DFT results

Formula & Symmetry & Functional & Result \\
\hline
LiBiUS$_4$ & Imma & r²SCAN+rVV10 & average QTAIM atomic volume of Li 4.2 Å3; average QTAIM atomic volume of Bi 21.6 Å3; average QTAIM atomic volume of U 19.7 Å3; average QTAIM atomic volume of S 33.6 Å3 \\
K$_2$AgYBr$_6$ & P2$_1$/c & r²SCAN+rVV10 & average QTAIM atomic volume of K 21.5 Å3; average QTAIM atomic volume of Ag 20.1 Å3; average QTAIM atomic volume of Y 14.7 Å3; average QTAIM atomic volume of Br 38.9 Å3 \\
TaRuSi & Pnma & r2SCAN & average QTAIM atomic volume of Ta 13.8 Å3; average QTAIM atomic volume of Ru 17.2 Å3; average QTAIM atomic volume of Si 12.8 Å3 \\
C$_{12}$H$_9$GdN$_2$O$_8$ & Cc & r²SCAN+rVV10 & average QTAIM atomic volume of N 12.3 Å3; average QTAIM atomic volume of H 3.9 Å3; average QTAIM atomic volume of Gd 14.2 Å3; average QTAIM atomic volume of C 8.7 Å3; average QTAIM atomic volume of O 17.0 Å3 \\
NbO2 & P21/c & r2SCAN & average QTAIM atomic volume of O 11.2 Å3 \\
Fe5Ni2 & I4/mmm & r2SCAN & average QTAIM atomic volume of Fe 11.4 Å3; average QTAIM atomic volume of Ni 11.7 Å3 \\
HfNi$_2$Zn & Fm$\bar{3}$m & r2SCAN & average QTAIM atomic volume of Hf 12.8 Å3; average QTAIM atomic volume of Ni 14.3 Å3; average QTAIM atomic volume of Zn 12.8 Å3 \\
KNa5P2 & Immm & r²SCAN+rVV10 & average QTAIM atomic volume of K 28.1 Å3; average QTAIM atomic volume of Na 13.3 Å3; average QTAIM atomic volume of P 67.6 Å3 \\
ScHf5 & P-62m & r2SCAN & average QTAIM atomic volume of Sc 12.8 Å3; average QTAIM atomic volume of Hf 24.4 Å3 \\
Er$_2$CdGe$_2$ & P4/mbm & r2SCAN & average QTAIM atomic volume of Er 17.0 Å3; average QTAIM atomic volume of Cd 24.7 Å3; average QTAIM atomic volume of Ge 24.6 Å3 \\
Rb$_3$CaCd$_2$F$_9$ & P$\bar{3}$m1 & r2SCAN & average QTAIM atomic volume of Rb 25.8 Å3; average QTAIM atomic volume of Ca 11.2 Å3; average QTAIM atomic volume of Cd 13.7 Å3; average QTAIM atomic volume of F 16.0 Å3 \\
La$_8$RhAg$_2$ & C2/m & r2SCAN & average QTAIM atomic volume of La 30.5 Å3; average QTAIM atomic volume of Rh 32.7 Å3; average QTAIM atomic volume of Ag 35.3 Å3 \\
CaGa & Pnma & r2SCAN & average QTAIM atomic volume of Ca 16.3 Å3; average QTAIM atomic volume of Ga 36.3 Å3 \\
Ca$_2$Pd$_3$ & Immm & r2SCAN & average QTAIM atomic volume of Ca 14.1 Å3; average QTAIM atomic volume of Pd 25.5 Å3 \\
InTiSe$_2$ & R$\bar{3}$m & r2SCAN & average QTAIM atomic volume of In 32.0 Å3; average QTAIM atomic volume of Ti 9.6 Å3; average QTAIM atomic volume of Se 28.3 Å3 \\
KBaAmWO$_6$ & F$\bar{4}$3m & r2SCAN & average QTAIM atomic volume of K 17.9 Å3; average QTAIM atomic volume of Ba 23.4 Å3; average QTAIM atomic volume of Am 16.9 Å3; average QTAIM atomic volume of W 8.6 Å3; average QTAIM atomic volume of O 14.2 Å3 \\
smithite (AgAsS$_2$) & C2/c & r2SCAN & average QTAIM atomic volume of Ag 20.6 Å3; average QTAIM atomic volume of As 18.7 Å3; average QTAIM atomic volume of S 23.3 Å3 \\
LiCu(SO$_4$)(OH) & P2$_1$/m & r²SCAN+U & average QTAIM atomic volume of Li 3.3 Å3; average QTAIM atomic volume of Cu 9.4 Å3; average QTAIM atomic volume of H 2.0 Å3; average QTAIM atomic volume of S 3.5 Å3; average QTAIM atomic volume of O 15.9 Å3 \\
KSc$_2$F$_7$ & Cmmm & r2SCAN & average QTAIM atomic volume of K 20.0 Å3; average QTAIM atomic volume of Sc 7.9 Å3; average QTAIM atomic volume of F 14.6 Å3 \\
Hf2TiRu & P4/mmm & r2SCAN & average QTAIM atomic volume of Hf 17.3 Å3; average QTAIM atomic volume of Ti 16.4 Å3; average QTAIM atomic volume of Ru 22.8 Å3 \\
Cs2AuI6Br & I4/mmm & r²SCAN+rVV10 & average QTAIM atomic volume of Cs 44.1 Å3; average QTAIM atomic volume of Au 21.4 Å3; average QTAIM atomic volume of I 48.9 Å3; average QTAIM atomic volume of Br 27.8 Å3 \\
GdPdSb & P63mc & r2SCAN & average QTAIM atomic volume of Gd 17.9 Å3; average QTAIM atomic volume of Pd 22.4 Å3; average QTAIM atomic volume of Sb 28.3 Å3 \\
Tl$_2$InAt$_3$ & Immm & r²SCAN+rVV10 & average QTAIM atomic volume of Tl 34.1 Å3; average QTAIM atomic volume of In 32.8 Å3; average QTAIM atomic volume of At 53.2 Å3 \\
LaMgPt & Pnma & r2SCAN & average QTAIM atomic volume of La 23.2 Å3; average QTAIM atomic volume of Mg 7.7 Å3; average QTAIM atomic volume of Pt 39.3 Å3 \\